Within transition-state theory on rev-vdW-DF2//r2SCAN+rVV10, the reaction O-H* + Hf(OiPr)4 → O-Hf(OiPr)3* + iPrOH (Hf(OiPr)4 = tetraisopropoxohafnium) at a full inhibitor layer of bis(dimethylamino)dimethylsilane (bound by SiMe2(NMe2)2 + H* → SiC4H12N* + C2H7N; 1.7 per nm²), less one molecule per cell, on amorphous HfO2 film surface with an areal OH density of 6.7/nm² (supercell area 1.19 nm², p_gas = 10 Pa) (remark: not checked against measurements; crowded by its periodic images; one patch of a glass that a learned potential made; with estimated vibrations) is found to have a log₁₀ of the net reaction rate per surface site (s⁻¹) at 150 °C, side reactions ignored of 4.1, a log₁₀ of the net reaction rate per surface site (s⁻¹) at 250 °C, side reactions ignored of 3.9 and a log₁₀ of the net reaction rate per surface site (s⁻¹) at 350 °C, side reactions ignored of 2.6.
The reaction MoCl5 → MoCl5* (between the inhibitors) at a full inhibitor layer of butanethiol (bound by BuSH → C4H9S* + ½ H2; 5.9 per nm²), less one molecule per cell, on clean copper (100) surface (supercell area 1.01 nm², p_gas = 10 Pa) was studied in transition-state theory on optB88-vdW//r2SCAN+rVV10 (remark: not checked against measurements; from a constrained structure, not a true saddle; the adsorbed precursor is ionized, so this holds only at about one per cell; the inhibitors move aside, over an unknown barrier; the product can fall back, so it assumes a further step that takes 1 s; the reference layer relaxed to a lower form; the top may be a constrained point on the way into the layer; with estimated vibrations), where its log₁₀ of the net reaction rate per surface site (s⁻¹) at 250 °C, side reactions ignored equals 1.9, its log₁₀ of the net reaction rate per surface site (s⁻¹) at 400 °C, side reactions ignored equals 0.9 and its log₁₀ of the net reaction rate per surface site (s⁻¹) at 550 °C, side reactions ignored equals -1.4.
The reaction C8H17S* → C8H16 + SH* at a full inhibitor layer of 1-octanethiol (bound by OctSH → C8H17S* + ½ H2; 5.6 per nm²) on bare TiN(100) (1.78 nm² cell) was studied in transition-state theory on optB88-vdW//r2SCAN+rVV10 (remark: r2SCAN+rVV10 missed its lab check on layers' densities and losses; with estimated vibrations), where its log₁₀ of the net reaction rate per surface site (s⁻¹) at 150 °C, side reactions ignored equals -21.0, its log₁₀ of the net reaction rate per surface site (s⁻¹) at 250 °C, side reactions ignored equals -14.4, its log₁₀ of the net reaction rate per surface site (s⁻¹) at 350 °C, side reactions ignored equals -9.9 and its log₁₀ of the net reaction rate per surface site (s⁻¹) at 450 °C, side reactions ignored equals -6.7.
Within transition-state theory on r2SCAN+rVV10, the reaction Co(C5H5)* + H2 → CoH* + CpH on amorphous SiO2 with 4.1 OH per nm² after the reaction O-H* + CoCp2 → O-Co(C5H5)* + CpH (supercell area 1.45 nm², p_gas = 10 Pa) (remark: not checked against measurements; a spin crossing wasn't calculated; one patch of a glass that a learned potential made; the precursor's own reaction is doubtful; the product can fall back, so it assumes a further step that takes 1 s; the slab has a lower form) is found to have a log₁₀ of the net reaction rate per surface site (s⁻¹) at 150 °C, side reactions ignored of -14.0, a log₁₀ of the net reaction rate per surface site (s⁻¹) at 250 °C, side reactions ignored of -12.7, a log₁₀ of the net reaction rate per surface site (s⁻¹) at 350 °C, side reactions ignored of -9.6 and a log₁₀ of the net reaction rate per surface site (s⁻¹) at 450 °C, side reactions ignored of -7.3.
The reaction Co(CO)2* + H2 → CoH(CO)2* + H* (with that H on an atom that held the fragment) on a-Al2O3/O-Co(CO)2* with 7.2 OH nm⁻², formed via O-H* + CoCp(CO)2 → O-Co(CO)2* + CpH (supercell area 1.11 nm², p_gas = 10 Pa) was studied in transition-state theory on ωB97M-V//r2SCAN+rVV10 (remark: not checked against measurements; one patch of a glass that a learned potential made; the product can fall back, so it assumes a further step that takes 1 s; the slab has a lower form; with estimated vibrations), where its log₁₀ of the net reaction rate per surface site (s⁻¹) at 150 °C, side reactions ignored equals -17.4, its log₁₀ of the net reaction rate per surface site (s⁻¹) at 250 °C, side reactions ignored equals -16.3, its log₁₀ of the net reaction rate per surface site (s⁻¹) at 350 °C, side reactions ignored equals -15.6 and its log₁₀ of the net reaction rate per surface site (s⁻¹) at 450 °C, side reactions ignored equals -15.1.
Within transition-state theory on rev-vdW-DF2//r2SCAN+rVV10, the reaction Si-H* + MoOCl4 → Si-(MoOCl4·H)* on Si(110), with one H on each top Si atom (1.25 nm² cell, gas at 10 Pa) (remark: this method missed its lab check on sticking probabilities; an electron probably moves on adsorption; the path was followed in a higher electronic state; the product can fall back, so it assumes a further step that takes 1 s; with estimated vibrations) is found to have a log₁₀ of the net reaction rate per surface site (s⁻¹) at 150 °C, side reactions ignored of -8.8, a log₁₀ of the net reaction rate per surface site (s⁻¹) at 250 °C, side reactions ignored of -9.2, a log₁₀ of the net reaction rate per surface site (s⁻¹) at 350 °C, side reactions ignored of -9.5 and a log₁₀ of the net reaction rate per surface site (s⁻¹) at 450 °C, side reactions ignored of -9.6.
Within transition-state theory on r2SCAN+rVV10, the reaction Ru(tmm)(CO)3 → C7H5O3Ru* + H* (by C-H scission; Ru(tmm)(CO)3 = tricarbonyl(trimethylenemethane)ruthenium) at a full inhibitor layer of acetic acid (bound by AcOH → C2H3O2* + ½ H2; 7.2 per nm²) on bare Pt(111) (1.67 nm² cell, gas at 10 Pa) (remark: not checked against measurements; a structure isn't fully relaxed; an inhibitor lifts off the surface, over an unknown barrier; from a constrained structure, not a true saddle; includes a rearrangement of the surface; other bonds change too; the final products' energy is unknown; the inhibitors move aside, over an unknown barrier; with estimated vibrations) is found to have a log₁₀ of the net reaction rate per surface site (s⁻¹) at 150 °C, side reactions ignored of -42.7, a log₁₀ of the net reaction rate per surface site (s⁻¹) at 250 °C, side reactions ignored of -34.9 and a log₁₀ of the net reaction rate per surface site (s⁻¹) at 350 °C, side reactions ignored of -29.6.
Within transition-state theory on r2SCAN+rVV10, the reaction Ru(EtCp)2 → C14H17Ru* + H* (by C-H scission; Ru(EtCp)2 = bis(ethylcyclopentadienyl)ruthenium) at a full inhibitor layer of phenylphosphonic acid (bound by PhPO3H2 → PC6H6O3* + ½ H2; 1.9 per nm²), less one molecule per cell, on clean ruthenium (0001) surface (supercell area 1.57 nm², p_gas = 10 Pa) (remark: not checked against measurements; with estimated vibrations) is found to have a log₁₀ of the net reaction rate per surface site (s⁻¹) at 150 °C, side reactions ignored of 4.2, a log₁₀ of the net reaction rate per surface site (s⁻¹) at 250 °C, side reactions ignored of 4.1 and a log₁₀ of the net reaction rate per surface site (s⁻¹) at 350 °C, side reactions ignored of 4.1.
The reaction CoCp(CO)2 → Co(CO)2* + C5H5* (CoCp(CO)2 = dicarbonyl(cyclopentadienyl)cobalt) at a full inhibitor layer of aniline (bound by aniline → C6H6N* + ½ H2; 2.0 per nm²), less one molecule per cell, on clean cobalt (0001) surface (supercell area 1.47 nm², p_gas = 10 Pa) was studied in transition-state theory on rev-vdW-DF2//r2SCAN+rVV10 (remark: not checked against measurements; from a constrained structure, not a true saddle; other bonds change too; the product can fall back, so it assumes a further step that takes 1 s; with estimated vibrations), where its log₁₀ of the net reaction rate per surface site (s⁻¹) at 150 °C, side reactions ignored equals -9.6, its log₁₀ of the net reaction rate per surface site (s⁻¹) at 250 °C, side reactions ignored equals -7.7 and its log₁₀ of the net reaction rate per surface site (s⁻¹) at 350 °C, side reactions ignored equals -6.4.
Within transition-state theory on optB88-vdW//r2SCAN+rVV10, the reaction O-H* + HfCl4 → O-HfCl3* + HCl at a full inhibitor layer of butanethiol (bound by BuSH + OH* → C4H9S* + H2O; 5.5 per nm²), less one molecule per cell, on (0001) facet of wurtzite-type ZnO bearing 5.6 bridging hydroxyl (OH) groups per square nanometer (supercell area 1.44 nm², p_gas = 10 Pa) (remark: not checked against measurements; from a constrained structure, not a true saddle; other bonds change too; the polar slab has an unscreened field; the top may be a constrained point on the way into the layer; with estimated vibrations) is found to have a log₁₀ of the net reaction rate per surface site (s⁻¹) at 150 °C, side reactions ignored of -0.3, a log₁₀ of the net reaction rate per surface site (s⁻¹) at 250 °C, side reactions ignored of -0.4 and a log₁₀ of the net reaction rate per surface site (s⁻¹) at 350 °C, side reactions ignored of -0.5.
The reaction Ru(tmm)(CO)3 → Ru(tmm)(CO)2* + CO* (Ru(tmm)(CO)3 = tricarbonyl(trimethylenemethane)ruthenium) on bare tetragonal W2N(001) (β-Mo2N structure type) (supercell area 1.46 nm², p_gas = 10 Pa) was studied in transition-state theory on r2SCAN+rVV10 (remark: this method missed its lab check on sticking probabilities; an unconfirmed saddle; the adsorbed molecule has a nearly broken bond; the product can fall back, so it assumes a further step that takes 1 s; the saddle may be that of another motion; the slab has a lower form; with estimated vibrations), where its log₁₀ of the net reaction rate per surface site (s⁻¹) at 150 °C, side reactions ignored equals 3.6, its log₁₀ of the net reaction rate per surface site (s⁻¹) at 250 °C, side reactions ignored equals 3.0, its log₁₀ of the net reaction rate per surface site (s⁻¹) at 350 °C, side reactions ignored equals 2.5 and its log₁₀ of the net reaction rate per surface site (s⁻¹) at 450 °C, side reactions ignored equals 2.2.
The reaction [C5H14NSi]* + Hf(NMe2)4 → NMe2* + [C5H14NSi]Hf(NMe2)3* (Hf(NMe2)4 = tetrakis(dimethylamido)hafnium) at a full inhibitor layer of (dimethylamino)trimethylsilane (bound by SiMe3(NMe2) → SiC5H14N* + ½ H2; 1.9 per nm²) on clean iridium (111) surface (supercell area 1.59 nm², p_gas = 10 Pa) was studied in transition-state theory on optB88-vdW//r2SCAN+rVV10 (remark: not checked against measurements; the product can fall back, so it assumes a further step that takes 1 s; with estimated vibrations), where its log₁₀ of the net reaction rate per surface site (s⁻¹) at 150 °C, side reactions ignored equals -27.0, its log₁₀ of the net reaction rate per surface site (s⁻¹) at 250 °C, side reactions ignored equals -25.9 and its log₁₀ of the net reaction rate per surface site (s⁻¹) at 350 °C, side reactions ignored equals -25.0.
The reaction Mo(NtBu)2(NMe2)* + H2 → MoH(NtBu)2* + HNMe2 on hydroxylated monoclinic ZrO2(-111), with 4.5 bridging OH per nm², carrying the product of O-H* + Mo(NtBu)2(NMe2)2 → O-Mo(NtBu)2(NMe2)* + HNMe2 (supercell area 1.33 nm², p_gas = 10 Pa) was studied in transition-state theory on ωB97M-V//r2SCAN+rVV10 (remark: not checked against measurements), where its log₁₀ of the net reaction rate per surface site (s⁻¹) at 150 °C, side reactions ignored equals -20.1, its log₁₀ of the net reaction rate per surface site (s⁻¹) at 250 °C, side reactions ignored equals -15.8, its log₁₀ of the net reaction rate per surface site (s⁻¹) at 350 °C, side reactions ignored equals -12.8 and its log₁₀ of the net reaction rate per surface site (s⁻¹) at 450 °C, side reactions ignored equals -10.7.
Within transition-state theory on r2SCAN+rVV10, the reaction [C4H11O3P]* + Ru(tmm)(CO)3 → [C4H11O3P]Ru(tmm)(CO)2* + CO (Ru(tmm)(CO)3 = tricarbonyl(trimethylenemethane)ruthenium) at a full inhibitor layer of butylphosphonic acid (bound by BuPO3H2 + OH* → PC4H10O3* + H2O; 3.8 per nm²), less one molecule per cell, on OH-terminated disordered RuO2 layer on Ru(0001) at 3.8 OH/nm², modelling native ruthenium oxide (supercell area 1.57 nm², p_gas = 10 Pa) (remark: not checked against measurements; an unconfirmed saddle; its electronic state is in doubt; one patch of a glass that a learned potential made; the reference layer relaxed to a lower form; the separated products may be too high; with estimated vibrations) is found to have a log₁₀ of the net reaction rate per surface site (s⁻¹) at 150 °C, side reactions ignored of -15.6, a log₁₀ of the net reaction rate per surface site (s⁻¹) at 250 °C, side reactions ignored of -12.9 and a log₁₀ of the net reaction rate per surface site (s⁻¹) at 350 °C, side reactions ignored of -11.0.
Within transition-state theory on optB88-vdW//r2SCAN+rVV10, the reaction [C4H7O]* + MoF6 → F* + [C4H7O]MoF5* at a full inhibitor layer of butanal (bound by butanal → C4H7O* + ½ H2; 5.9 per nm²), less one molecule per cell, on clean molybdenum (110) surface (supercell area 1.54 nm², p_gas = 10 Pa) (remark: not checked against measurements; from a constrained structure, not a true saddle; the adsorbed precursor is ionized, so this holds only at about one per cell; the product can fall back, so it assumes a further step that takes 1 s; with estimated vibrations) is found to have a log₁₀ of the net reaction rate per surface site (s⁻¹) at 250 °C, side reactions ignored of -3.1, a log₁₀ of the net reaction rate per surface site (s⁻¹) at 400 °C, side reactions ignored of -3.0 and a log₁₀ of the net reaction rate per surface site (s⁻¹) at 550 °C, side reactions ignored of -4.5.
The reaction O-H* + Ru(EtCp)2 → O-Ru(EtCp)* + EtCpH (Ru(EtCp)2 = bis(ethylcyclopentadienyl)ruthenium) at a full inhibitor layer of bis(dimethylamino)dimethylsilane (bound by SiMe2(NMe2)2 + H* → SiC4H12N* + C2H7N; 2.0 per nm²), less one molecule per cell, on amorphous MoO3 with 4.1 OH/nm² (model of the native oxide on Mo) (supercell area 1.46 nm², p_gas = 10 Pa) was studied in transition-state theory on rev-vdW-DF2//r2SCAN+rVV10 (remark: not checked against measurements; from a constrained structure, not a true saddle; one patch of a glass that a learned potential made; the adsorbed precursor is ionized, so this holds only at about one per cell; with estimated vibrations), where its log₁₀ of the net reaction rate per surface site (s⁻¹) at 150 °C, side reactions ignored equals -13.3, its log₁₀ of the net reaction rate per surface site (s⁻¹) at 250 °C, side reactions ignored equals -11.0 and its log₁₀ of the net reaction rate per surface site (s⁻¹) at 350 °C, side reactions ignored equals -9.4.
The reaction [C7H17NO2Si]H* + Hf(NMe2)4 → [C7H17NO2Si]Hf(NMe2)3* + HNMe2 (Hf(NMe2)4 = tetrakis(dimethylamido)hafnium) at a full inhibitor layer of (3-aminopropyl)triethoxysilane (bound by APTES → SiC7H18NO2* + C2H5O*; 1.3 per nm²) on bare W(110) (1.48 nm² cell, gas at 10 Pa) was studied in transition-state theory on r2SCAN+rVV10 (remark: not checked against measurements; the reference layer relaxed to a lower form; with estimated vibrations), where its log₁₀ of the net reaction rate per surface site (s⁻¹) at 150 °C, side reactions ignored equals -7.2, its log₁₀ of the net reaction rate per surface site (s⁻¹) at 250 °C, side reactions ignored equals -7.1 and its log₁₀ of the net reaction rate per surface site (s⁻¹) at 350 °C, side reactions ignored equals -7.1.
Within transition-state theory on rev-vdW-DF2//r2SCAN+rVV10, the reaction SiMe3(NMe2) → C5H14NSi* + H* (by C-H scission; SiMe3(NMe2) = (dimethylamino)trimethylsilane) on bare Ta(110) (1.23 nm² cell, gas at 10 Pa) (remark: this method missed its lab check on sticking probabilities) is found to have a log₁₀ of the net reaction rate per surface site (s⁻¹) at 150 °C, side reactions ignored of 4.0, a log₁₀ of the net reaction rate per surface site (s⁻¹) at 250 °C, side reactions ignored of 2.9, a log₁₀ of the net reaction rate per surface site (s⁻¹) at 350 °C, side reactions ignored of 2.0 and a log₁₀ of the net reaction rate per surface site (s⁻¹) at 450 °C, side reactions ignored of 1.4.
Within transition-state theory on r2SCAN+rVV10, the reaction [C8H17O3P]H* + Hf(NMe2)4 → [C8H17O3P]Hf(NMe2)3* + HNMe2 (Hf(NMe2)4 = tetrakis(dimethylamido)hafnium) at a full inhibitor layer of octylphosphonic acid (bound by OctPO3H2 + NH2* → PC8H18O3* + NH3; 4.3 per nm²) on amorphous Si3N4, surface groups: 4.3 NH2/nm² + 4.3 NH/nm² (supercell area 1.16 nm², p_gas = 10 Pa) (remark: not checked against measurements; from a constrained structure, not a true saddle; its edge-sharing tetrahedra may be unusually reactive; one patch of a glass that a learned potential made; the final products' energy is unknown; the slab has a lower form; with estimated vibrations) is found to have a log₁₀ of the net reaction rate per surface site (s⁻¹) at 150 °C, side reactions ignored of -46.0, a log₁₀ of the net reaction rate per surface site (s⁻¹) at 250 °C, side reactions ignored of -38.5 and a log₁₀ of the net reaction rate per surface site (s⁻¹) at 350 °C, side reactions ignored of -33.4.
Within transition-state theory on HSE06-D3(BJ)//r2SCAN+rVV10, the reaction O-H* + Hf(NMe2)4 → O-Hf(NMe2)3* + HNMe2 (Hf(NMe2)4 = tetrakis(dimethylamido)hafnium) at a full inhibitor layer of 3-hexyne (bound by hexyne + H* → C6H11*; 2.8 per nm²) on native cobalt oxide, modelled as wurtzite CoO(0001) with 5.7 bridging OH/nm² (supercell area 1.40 nm², p_gas = 10 Pa) (remark: not checked against measurements; from a constrained structure, not a true saddle; the final products' energy is unknown; with estimated vibrations) is found to have a log₁₀ of the net reaction rate per surface site (s⁻¹) at 150 °C, side reactions ignored of -51.0, a log₁₀ of the net reaction rate per surface site (s⁻¹) at 250 °C, side reactions ignored of -42.3 and a log₁₀ of the net reaction rate per surface site (s⁻¹) at 350 °C, side reactions ignored of -36.4.
The reaction [C6H6N]* + Ru(tmm)(CO)3 → [C6H6N]Ru(tmm)(CO)2* + CO (Ru(tmm)(CO)3 = tricarbonyl(trimethylenemethane)ruthenium) at a full inhibitor layer of aniline (bound by aniline + OH* → C6H6N* + H2O; 4.3 per nm²) on amorphous InGaZnO4 film surface with an areal OH density of 6.9/nm² (supercell area 1.16 nm², p_gas = 10 Pa) was studied in transition-state theory on optB88-vdW//r2SCAN+rVV10 (remark: not checked against measurements; from a constrained structure, not a true saddle; one patch of a glass that a learned potential made; the final products' energy is unknown; the slab has a lower form; with estimated vibrations), where its log₁₀ of the net reaction rate per surface site (s⁻¹) at 150 °C, side reactions ignored equals -39.2, its log₁₀ of the net reaction rate per surface site (s⁻¹) at 250 °C, side reactions ignored equals -31.8 and its log₁₀ of the net reaction rate per surface site (s⁻¹) at 350 °C, side reactions ignored equals -26.8.
Within transition-state theory on rev-vdW-DF2//r2SCAN+rVV10, the reaction Ru(cymene)(C6H7)* + H2 → Ru(C6H7)(H2)* + cymene (with the co-reactant's H-H bond parted) on Cu2O(100) with 5.6 bridging OH per nm² (a model of copper's native oxide), carrying the product of Ru(cymene)(chd) → C16H21Ru* + H* (by C-H scission, and then H2O leaves to the gas, taking the surface's OH with it) (supercell area 1.43 nm², p_gas = 10 Pa) (remark: not checked against measurements; a lower path may exist; crowded by its periodic images; from a constrained structure, not a true saddle; the precursor's own reaction is doubtful; with estimated vibrations) is found to have a log₁₀ of the net reaction rate per surface site (s⁻¹) at 150 °C, side reactions ignored of -14.9, a log₁₀ of the net reaction rate per surface site (s⁻¹) at 250 °C, side reactions ignored of -11.3, a log₁₀ of the net reaction rate per surface site (s⁻¹) at 350 °C, side reactions ignored of -8.9 and a log₁₀ of the net reaction rate per surface site (s⁻¹) at 450 °C, side reactions ignored of -7.1.